DFT results

With GGA-PBEsol, we obtain for the band of the Si-H stretch of SiH bonded to three Si (3 modes per cell) at the reacting site before the step N-H* + HfCl4 → N-HfCl3* + HCl on fully passivated Si(100)-2×1 with one NH$_{2}$ on each dimer atom along one side of the row and one H on each along the other (simulation cell of 1.2 nm²) an intensity-weighted average harmonic wavenumber of 2065 cm⁻¹.
Calculations on $\mathrm{C_{O}}$-$\mathrm{H_{i}}$ in quartz (silicon dioxide) (No. 154) (charge 0, C1 symmetry, local vibrational mode: the highest of 2, mainly a stretch of C-H) with RPBE at r²SCAN's lattice yield a harmonic vibrational frequency of 3160 cm⁻¹.